Computed values

According to PBEsol, SrScSb in #139 has an electronic density of states near the Fermi level (within about 0.2 eV) of 1.280 states/eV per atom. According to LDA, Al5SiS4 in #87 (under 8 GPa pressure) has an electronic density of states near the Fermi level (within about 0.2 eV) of 0.256 states/eV per atom. At the rev-vdW-DF2 level, Re2GaC in #187 shows an electronic density of states near the Fermi level (within about 0.2 eV) of 0.703 states/eV per atom and a Fermi velocity averaged over the Fermi surface of 4.167 10⁵ m/s. According to HSE06+D3(BJ), I in #139 has an electronic density of states near the Fermi level (within about 0.2 eV) of 0.370 states/eV per atom. According to LDA, InRu2P in Cmcm (on the lattice of MgRu2P) has an electronic density of states near the Fermi level (within about 0.2 eV) of 0.707 states/eV per atom. At the vdW-DF-C09 level, Zr4NbC3N2 in R-3m shows an electronic density of states near the Fermi level (within about 0.2 eV) of 0.232 states/eV per atom. According to r2SCAN, TiPtAu in #107 has an electronic density of states near the Fermi level (within about 0.2 eV) of 0.430 states/eV per atom and a Fermi velocity averaged over the Fermi surface of 4.395 10⁵ m/s. At the PBEsol level, Mn3Pd4In in #139 (remark: not the ground state) shows an electronic density of states near the Fermi level (within about 0.2 eV) of 0.498 states/eV per atom, a spin polarization near the Fermi level of -37.11 % and a maximum local spin moment of 3.883 Bohr magnetons. At the r2SCAN+SOC level, AgCu2Bi4 in #166 (under 3 GPa pressure) shows an electronic density of states near the Fermi level (within about 0.2 eV) of 0.426 states/eV per atom. At the LDA level, VMnAl2 in #123 shows an electronic density of states near the Fermi level (within about 0.2 eV) of 0.661 states/eV per atom, a spin polarization near the Fermi level of -19.05 % and a maximum local spin moment of 1.929 Bohr magnetons. At the PBEsol level, NiCo6Ag in #123 (under 6 GPa pressure) shows an electronic density of states near the Fermi level (within about 0.2 eV) of 1.137 states/eV per atom, a spin polarization near the Fermi level of -73.96 % and a maximum local spin moment of 1.691 Bohr magnetons. According to GAM, Pb5SiC4 in #8 has an electronic density of states near the Fermi level (within about 0.2 eV) of 0.390 states/eV per atom. At the BEEF-vdW level, Nb2Ru3IrCo2 in Pmm2 (at 5 GPa) shows an electronic density of states near the Fermi level (within about 0.2 eV) of 1.021 states/eV per atom. At the PBEsol level, Y2Ni2CGe2 in #12 shows an electronic density of states near the Fermi level (within about 0.2 eV) of 0.695 states/eV per atom. At the HSE06 level, AgAu3Ge in #15 (keeping the AgAu3Sn lattice) shows an electronic density of states near the Fermi level (within about 0.2 eV) of 0.247 states/eV per atom. At the AM05 level, Sr2HfIrO6 in #12 shows an electronic density of states near the Fermi level (within about 0.2 eV) of 0.531 states/eV per atom, a spin polarization near the Fermi level of -17.54 % and a maximum local spin moment of 0.304 Bohr magnetons.